When orthorhombic RbLiNa$_2$SeS (Imm2) is calculated with r2SCAN meta-GGA, the E$_f$ is -1.16 eV per atom.

We ran GGA-PBEsol on TiTaWAl (P4mm) and found that its E$_f$ is -0.22 eV per atom.

When tetragonal ScFeGa$_5$ (P4/mmm) is calculated with HSE06 hybrid DFT, the E$_f$ is -0.21 eV per atom.

We ran r2SCAN+rVV10 on cubic HfAuZnIn (F-43m) and found that its E$_f$ is -0.22 eV per atom.

We ran SOGGA11 on monoclinic KRbAuBr$_3$I (Pm) and found that its E$_f$ is -0.98 eV per atom.

When monoclinic Sr$_4$Te$_2$BrCl$_3$ (Cm) is calculated with optB88-vdW, the E$_f$ is -2.38 eV per atom.

We ran HSE06 hybrid DFT on tetragonal RuNiZn$_2$ (P4/mmm) and found that its E$_f$ is -0.05 eV per atom.

We ran r2SCAN meta-GGA on tetragonal FrCs$_2$ScF$_6$ (I4/m) and found that its E$_f$ is -3.53 eV per atom.

We ran r2SCAN meta-GGA on orthorhombic Cd$_4$S$_3$Te (Amm2) and found that its E$_f$ is -0.72 eV per atom.

We ran GGA-PBEsol on monoclinic Ag$_2$S$_3$Mo$_3$O$_{16}$ (C2) and found that its E$_f$ is -1.36 eV per atom.

We ran PET-OMat-S (machine-learned potential) on cubic NbOsP (F-43m) and found that its E$_f$ is -0.36 eV per atom.

We ran GGA-PBEsol on tetragonal MgTaRh$_2$ (P4/mmm) and found that its E$_f$ is -0.53 eV per atom.

When orthorhombic Ge$_4$SnTe$_5$ (Immm) is calculated with HSE06 hybrid DFT, the E$_f$ is -0.06 eV per atom.

We ran GGA-PBEsol on Ag6N2O6SeS (R3) and found that its E$_f$ is -0.20 eV per atom.

We ran PET-OMat-S (machine-learned potential) on rhombohedral Eu$_2$CuZn (R3m) (remark: doubtful: it includes the strain energy of another functional's geometry) and found that its E$_f$ is -0.19 eV per atom.

We ran r2SCAN+rVV10 on tetragonal VNi$_2$Ag (P4/mmm) and found that its E$_f$ is 0.05 eV per atom.